a-InGaZnO4 model prepared by cooling at 3 K/ps, O atom (neighbours Ga at 1.80 Å (which has 4 O), Zn at 1.96 Å (4 O), In at 2.16 Å (5 O)), pristine structure from quench run 1, 1 eV line broadening, absolute energy scale set by the measured peak of ZnO by r2SCAN with a full core hole (remark: such values missed their lab check; a learned potential made the glass) → photon energy at which the O K-edge absorption cross section first reaches 0.25 Mb 531.81 eV, spectral centroid Ec of the oxygen K-edge absorption in the range 528 to 548 eV 538.68 eV, O K-edge XAS peak position (1st of 6 peaks) 533.2 eV, absorption peak position E_peak at the O K edge (peak 2 of 6) 535.2 eV, oxygen K-edge NEXAFS peak position (3rd peak out of 6) 537.2 eV, O K-edge XAS peak position (4th of 6 peaks) 543.5 eV